Computed values

In-Zn-O in the amorphous phase (In:Zn at. ratio 2:1), O atom (neighbours In at 2.06 Å (which has 5 O), In at 2.09 Å (6 O), In at 2.15 Å (6 O)), quenched structure 7, no defects, broadening of 1 eV, energy axis shifted so the ZnO peak matches experiment / r2SCAN with a full core hole (remark: not checked against measurements; a learned potential made the glass) / O K-edge absorption cross section at the 1st of 4 peaks: 0.99 Mb / oxygen K-edge photoabsorption cross section at peak 2 of 4: 0.75 Mb / O K-edge absorption cross section at the 3rd of 4 peaks: 0.48 Mb / photoabsorption cross-section σ at O K-edge peak 4 of 4: 0.39 Mb
fluorine-terminated m-HfO2(001) with a bridging F density of 7.6 nm⁻², O atom (bonded to O and 2 Hf of the surface) of adsorbed atomic O, surface coverage 0.95 nm⁻² / HSE06 ΔSCF on r2SCAN+rVV10 geometries (remark: not checked against measurements; one of several forms of this termination; the surface is metastable, as it has a lower form; less sure, as electrons probably drifted into a level that the hole pulls down) / O 1s CLS relative to O coordinated to 2 H in an isolated H2O molecule: -1.57 eV
bimolecular gas-phase exchange TaH2Cl3 + BH3 → TaH3Cl2 + BH2Cl / collision-limit rate theory on PW6B95-D3(BJ)//ωB97X-D3(BJ) (remark: not checked against measurements; no saddle was found, and the real rate may be far lower; the pair may be trapped as a complex) / upper bound on log10 k_HPL at 100 °C (k in cm³/molecule/s): -15.7 / upper bound on log10 k_HPL at 200 °C (k in cm³/molecule/s): -14.1 / upper bound on log10 k_HPL at 300 °C (k in cm³/molecule/s): -13.0 / upper bound on log10 k_HPL at 400 °C (k in cm³/molecule/s): -12.2
Si DB backed by three Si atoms near the Si(001)/HfO2 interface, 0.6 Å into the Si from interface 1, the upper (001) face of Si against HfO2, total charge 0, reaction: Si• + HF → Si-F + H / HISS (remark: one path at one site in one model; an end point may not be fully relaxed; not checked against measurements) / reaction energy from isolated reactants to isolated products: 0.51 eV
amorphous 3:2:1 indium-gallium-zinc oxide, H on metal at interstitial H (charge -1) / LAK on r2SCAN geometries (remark: such values missed their lab check, which had only other elements; a learned potential made the glass; some sites aren't minima in HSE06; some sites include a lasting rearrangement of the glass; most sites probably have a lower form) / ²H nuclear quadrupole coupling constant C_Q (mean absolute value, 32 sites): 0.062 MHz / min. absolute ²H QCC (C_Q, 32 sites): 0.038 MHz / maximum magnitude of the ²H quadrupolar coupling constant C_Q over 32 sites: 0.091 MHz / 1σ dispersion in the magnitude of C_Q (e²qQ/h) for ²H over 32 sites: 0.015 MHz / magnitude of the ²H quadrupole coupling constant C_Q (e²qQ/h), mean of 3 sites bonded to 1 In: 0.055 MHz / magnitude of the ²H quadrupole coupling constant C_Q (e²qQ/h), mean of 10 sites bonded to 2 In: 0.058 MHz
dried amorphous SiO2, with strained, exposed Si and 1.4 free OH per nm², reaction O-H* + InMe3 → O-InMe2* + CH4 (first ligand exchange), 1.45 nm² cell / r2SCAN+rVV10 (remark: one patch of a glass that a learned potential made; charges from the smooth valence density) / transition-state Bader charge of the reacting oxygen atom: -1.49 e / transition-state Bader charge of the reacting hydrogen atom: 0.52 e / transition-state Bader charge of the reacting indium atom: 1.34 e / transition-state Bader charge of the reacting carbon atom: -0.41 e
reaction Ru(chd)(CO)3* → Ru(chd)(CO)2* + CO* on Ru/Si-terminated CsCl-type RuSi(110), chd: 1,3-cyclohexadiene / harmonic transition-state theory on optB88-vdW//rev-vdW-DF2 (remark: the same calculation in rev-vdW-DF2 missed its lab check on barriers) / log10 k_f(400 °C) in s⁻¹: 10.4 / log10 of the reverse rate constant in s⁻¹ at 300 °C, per site at unit coverages: -0.4 / log10 of the reaction probability per incident gas molecule at 300 °C: 0.0
alpha-aluminum oxide in R-3c, no. 167, Zr-N pair (Zr_Al–N_O), charge 0, atom: Zr with 1 N at 1.91 Å and 5 O at 2.01 to 2.24 Å, part of the defect / PBEsol ΔSCF on r2SCAN geometries (remark: such values missed their lab check, which had only other elements) / Zr 3d XPS chemical shift vs. Zr on the Al site (q = +1): -1.51 eV
Si(110), with one H on each top Si atom, after adsorbing 3.2 HCl per nm², removal of one surface atom as SiHCl2(g), 1.25 nm² cell / HSE06//r2SCAN+rVV10 (remark: not checked against measurements; a rebuilt layer, which a real surface needn't reach; an upper bound) / ΔE_rem (minimum over sites found, any ligands supplied by the surface): 2.88 eV
4H-SiC (space group P6₃mc) in which Tl replaces 6.25% of the C atoms (3.0×10²¹ cm⁻³), neutral dopant superlattice, h site with 4 Si nearest neighbors, lattice fixed at the undoped r2SCAN value, 3m site / r2SCAN (remark: not checked against measurements; the structure may be peculiar to so small a cell; another form is close in energy, and other methods may prefer it) / relative c-axis expansion expected on cell optimization: 3.592 % / fractional change in lattice spacing normal to c if the supercell were relaxed: 1.573 % / (Δa/a)/N_dopant: 7.43 Å³ / calculated lattice-strain component of ΔE_g upon doping: -0.099 eV
adsorbate-free Ru(0001), band of the symmetric W-F stretch of F bonded to Ru and W (one mode per cell) at the reacting site after the step WF6 → WF5* + F*, 1.0 nm² per periodic cell / rev-vdW-DF2 (remark: not checked against measurements; the product may have lower forms) / infrared intensity per cell for polarization perpendicular to the surface: 4.9 km/mol
monoclinic zirconium dioxide in P21/c, no. 14, Ta-Al pair (Ta_Zr–Al_Zr), charge -1, spin 1/2, about C1 symmetry, nucleus: Ta with 7 O at 2.02 to 2.23 Å, part of the defect and with the most spin / PBEsol on HSE06 geometries (remark: transition-metal guests' couplings missed their lab check; much of the isotropic part may be the PAW potential's error; the PAW potential made test molecules' isotropic parts too large; the orbital term is left out, and may be large; the isotropic part lacks core polarization) / isotropic hyperfine coupling constant of ¹⁸¹Ta: -209 MHz
bare Ir(111) following oxygen adsorption, 15.7 × 10¹⁴ cm⁻² O added, 0.76 nm² slab cell / r2SCAN+rVV10 (remark: a rebuilt layer, which a real surface needn't reach; from a provisional projection) / mean ICOHP per O–Ir bond, added O with 3 Ir neighbours: -3.42 eV / mean BO(O–Ir) by ICOBI, added O bonded to 3 Ir: 0.42
amorphous InGaZnO4 slab bearing 6.9 OH per square nanometer of surface, band of the bend of OH bonded to Ga and In (the highest in wavenumber of 4 such; one mode per cell) at the reacting site before the step O-H* + O-AlCl2* → (O)2AlCl* + HCl (earlier: AlCl3 monomer binds at O-H and loses Cl as HCl), 1.2 nm² per periodic cell / r2SCAN+rVV10 (remark: not checked against measurements; one small patch, and a learned potential made the glass; other bonds also changed, which the equation doesn't show) / infrared intensity per cell for polarization perpendicular to the surface: 5.8 km/mol
2×1-reconstructed 3C-SiC(001) surface, otherwise fully H-terminated, reaction SiF4(g) → SiF3* + F* (dissociative adsorption) at the two atoms of one dimer (bare Si and bare Si), in-plane supercell area 1.52 nm² / r2SCAN+rVV10 / d(Si–Si) at the TS (bond formed): 3.15 angstrom / TS distance between the F and Si atoms that become bonded: 2.02 angstrom / transition-state interatomic distance of the Si–F bond broken in the reaction: 1.66 angstrom / lower bound on the imaginary frequency of the transition state: 101 1/cm
amorphous 5:1:3 indium-gallium-zinc oxide, O atom (bonded to 3 In and 1 Zn; 3.35 Å from the defect) at an O vacancy (charge +2; the missing O was bonded to 2 In and 2 Zn; nearest metals In at 2.1 Å, Zn at 2.4 Å, In at 2.5 Å, Zn at 2.7 Å and Zn at 2.9 Å) / HSE06 on r2SCAN geometries (remark: such values missed their lab check; a learned potential made the glass; includes a lasting rearrangement of the glass) / oxygen-17 quadrupolar coupling C_Q: -1.97 MHz